{"compound": "Ag3AuGa3", "space_group": "Amm2, No. 38", "method": "r2SCAN meta-GGA", "remark": "doubtful: the cell and its end members may not have kept one structure", "energy of mixing from Ag4Ga3 and Au4Ga3 in the I4mm structure [meV/atom]": -23.16}